Computed values

Q: What does hybrid DFT (HSE06) give for a thin (100)-oriented layer of Ga2Ta4C (about 7 Å thick (on the ordered crystal's own axes), with Zr for the outermost Ta)?
A: The DOS near EF (about ±0.2 eV) is 0.444 states/eV per atom.

Task: estimate the DFT (r2SCAN) result for a (11-20)-oriented Cu2Ni3Ru2 surface (R-3m, no. 166) (5.2 Å film).
Answer: DOS near EF (about ±0.2 eV) 0.920 states/eV per atom, spin polarisation near the Fermi level -26.64 % and maximum local spin moment 0.940 μ_B

Q: What does hybrid DFT (HSE06) give for a (1 1 0)-oriented NiCr4V5 surface (P4/mmm, no. 123) (6.1 Å film)?
A: The DOS near EF (about ±0.2 eV) is 0.715 states/eV per atom.

Q: What does hybrid DFT (HSE06) give for a (10-10)-oriented Zn6Pt3Ba2 surface (P-62m, no. 189) (20.3 Å film)?
A: The DOS near EF (about ±0.2 eV) is 0.363 states/eV per atom.